Computed values

crystal & space group & case & method & remark & principal ¹⁴N hyperfine value (smallest in size) [MHz] & principal ¹⁴N hyperfine value (middle in size) [MHz] & principal ¹⁴N hyperfine value (largest in size) [MHz] & core-polarization part of the isotropic ¹⁴N hyperfine coupling [MHz] \\
\hline
wurtzite aluminum nitride & P6$_3$mc & N-site C next to Al-site Ge (CN–GeAl), charge -1, spin 1/2, about Cs symmetry, nucleus: N with 3 Al at 1.85 to 1.87 Å and 1 Ge at 2.02 Å, 2.02 Å from the atom with the most spin, mean of 2 alike & DFT-HSE06 & this charge is never the stable one & 64.1 & 64.3 & 82.5 & -5.00 \\